At the HSE06 level, interstitial H near the interface of Si3N4 on the polar faces of Al0.25Ga0.75N (0.1 Å into the amorphous Si3N4 from interface 2, the N face, (000-1), of Al0.25Ga0.75N against Si3N4, bonded to 1 N at charge +1, bonded to 1 Si at charge -1) (remark: one site in one model; the H stays a proton, with its electrons on the stack's own atoms) shows a net magnetic moment (spin only) in charge state 0 of 1 Bohr magnetons, a distance from the H atom to its nearest bonded neighbor, N, in the 0 charge state of 1.023 Å, a q_IAO(H), charge state 0 of 0.30 e and a Hirshfeld spin moment of the Si atom carrying the most spin, charge state 0 of 0.44 Bohr magnetons. According to LAK ΔSCF on r²SCAN geometries, a Zn atom (neighbours O at 1.96, 1.97 and 2.04 Å; H at 1.59 Å; nearest metal Zn at 3.02 Å; 1.59 Å from the defect) at interstitial H (charge -1; as H on metal; nearest metals Zn at 1.6 Å, Ga at 2.2 Å, Ga at 2.6 Å, Ga at 3.0 Å and Zn at 3.1 Å) in amorphous In-Ga-Zn oxide (In:Ga:Zn = 1:1:4) (remark: not checked against measurements; a learned potential made the glass; usually not the lowest form at this charge; includes a lasting rearrangement of the glass; without the cell's charged background, about 0.2 eV higher per unit of positive charge) has a Zn 2p chemical shift in binding energy, referenced to the average of all Zn sites in the defect-free film of -0.19 eV.